| Formula | Symmetry | Case | Functional | Formation enthalpy [eV atom⁻¹] | experiment |
|---|---|---|---|---|---|
| CoO2 | Pa-3 | - | r2SCAN meta-GGA | -1.00 | - |
| Pt5Te6 | R-3m | - | r²SCAN+D4 | -0.40 | - |
| LiBAs | P-3m1 | - | r2SCAN meta-GGA | -0.14 | - |
| V2O5 | Cc | - | r²SCAN+D4 | -2.49 | V2O5 (Pmmn): formation enthalpy -373 kcal/mol (298 K) |
| SbOCl | P4/nmm, tetragonal | - | r²SCAN+rVV10 | -1.31 | SbOCl (monoclinic, P21/c): formation enthalpy -380 kJ/mol (298 K) |
| Ti4ZnC3 | P63/mmc | - | r2SCAN meta-GGA | -0.83 | - |
| MgTi4N4 | I4/m | - | r2SCAN meta-GGA | -1.64 | - |
| GeTe<sub>2</sub> | Pna2<sub>1</sub>, orthorhombic | spin-restricted | r²SCAN+rVV10 | 0.00 | - |
| CsB<sub>3</sub>Se<sub>5</sub> | P2<sub>1</sub>, monoclinic | - | r²SCAN+rVV10 | -0.44 | - |
| Li2Pt2As | Immm | - | DFT (PBEsol) | -0.46 | - |
| ScZr2C3 | P-3m1 | - | r2SCAN meta-GGA | -0.78 | - |
| BaMg2Te3 | Cmcm | - | r2SCAN meta-GGA | -1.35 | - |
| Ru<sub>2</sub>B | Pnnm, orthorhombic | - | HSE06 hybrid DFT | -0.04 | - |
| Na2InAlSn4 | Cc | - | r²SCAN+rVV10 | -0.18 | - |
| PbBi<sub>2</sub> | P-3m1, trigonal | - | r²SCAN+rVV10 | 0.07 | - |
| RbPbF<sub>3</sub> | R3c, rhombohedral | - | r2SCAN meta-GGA | -2.69 | - |
| CsAlTe<sub>2</sub> | I4/mcm, tetragonal | - | r²SCAN+rVV10 | -0.98 | - |
| Sb3Te2 | R-3m | - | r²SCAN+rVV10 | -0.05 | - |
| BHF<sub>2</sub> | Cmcm, orthorhombic | - | HSE06+D3 | -1.91 | - |
| Lu2O2(O2) | P21/c | - | r2SCAN meta-GGA | -3.18 | - |
| PrNdW<sub>2</sub>N<sub>6</sub> | P2<sub>1</sub>/m, monoclinic | - | r²SCANh | -1.12 | - |
| TiCl<sub>2</sub> | Cmcm, orthorhombic | - | r²SCAN+U+rVV10 | -1.77 | TiCl2 (P-3m1): formation enthalpy -123 kcal/mol (298 K) |
| In<sub>3</sub>MoF<sub>6</sub> | Fm-3m, cubic | - | r²SCAN+U | -2.11 | - |
| CuPt-ordered InGaSb<sub>2</sub> | - | - | r²SCAN+rVV10 | -0.18 | - |